Relaxed structures from a DFT study of a free-standing (010) film of 6 cation layers cut from polar orthorhombic (Pca21) HfO2; polar axis c, at -1.5% biaxial strain, bare

They can include metastable forms, forms that only their symmetry keeps from distorting, and reference structures, such as a clean host or a free molecule. Many lattices were held, and may come from another functional. Learned potentials proposed many of the starting structures, and made any amorphous part.

A film (12 Hf and 24 O atoms), relaxed in r2SCAN+rVV10:
36
Lattice="4.9625 0 0 0 5.1464 0 0 0 29.2" pbc="T T F"
O 4.952 1.236 6.991
O 2.52 3.982 7.183
Hf 3.786 2.551 7.906
Hf 1.225 0.051 8.102
O 2.29 1.632 8.792
O 4.895 3.83 9.001
O 4.866 1.284 9.575
O 2.261 4.295 9.893
Hf 1.184 2.607 10.483
Hf 3.783 0.064 10.822
O 2.785 1.808 11.409
O 0.162 3.891 11.767
O 0.178 1.33 12.147
O 2.791 4.407 12.559
Hf 3.814 2.626 13.118
Hf 1.176 0.063 13.457
O 2.182 1.848 14.018
O 4.801 3.913 14.441
O 4.801 1.339 14.759
O 2.182 4.421 15.182
Hf 1.176 2.636 15.743
Hf 3.814 0.052 16.082
O 2.792 1.834 16.641
O 0.178 3.903 17.053
O 0.162 1.317 17.433
O 2.786 4.381 17.791
Hf 3.783 2.637 18.378
Hf 1.184 0.033 18.717
O 2.261 1.721 19.308
O 4.867 3.856 19.625
O 4.896 1.256 20.2
O 2.291 4.205 20.408
Hf 1.225 2.624 21.098
Hf 3.786 5.123 21.294
O 2.521 1.408 22.018
O 4.953 3.809 22.209

A film (12 Hf and 24 O atoms), relaxed in r2SCAN+rVV10:
36
Lattice="4.9625 0 0 0 5.1464 0 0 0 29.4" pbc="T T F"
O 4.776 2.362 7.023
O 2.267 4.748 7.24
Hf 1.047 1.09 7.913
Hf 3.558 3.528 8.158
O 4.782 4.991 8.761
O 2.473 1.956 9.071
O 4.962 2.288 9.631
O 2.652 4.364 9.976
Hf 3.864 0.791 10.513
Hf 1.393 3.107 10.9
O 0.165 4.663 11.403
O 2.435 1.519 11.833
O 4.907 1.932 12.237
O 2.232 3.939 12.676
Hf 1.003 0.374 13.164
Hf 3.488 2.653 13.578
O 4.71 4.232 14.056
O 2.435 1.078 14.52
O 4.928 1.502 14.88
O 2.653 3.495 15.344
Hf 3.875 5.074 15.822
Hf 1.397 2.206 16.236
O 0.168 3.787 16.724
O 2.455 0.649 17.164
O 4.927 1.061 17.567
O 2.236 3.064 17.998
Hf 1.007 4.62 18.5
Hf 3.499 1.789 18.887
O 4.711 3.362 19.425
O 2.401 0.292 19.769
O 4.889 0.624 20.33
O 2.581 2.735 20.639
Hf 3.805 4.198 21.242
Hf 1.353 1.49 21.487
O 0.133 2.978 22.161
O 2.587 0.218 22.377
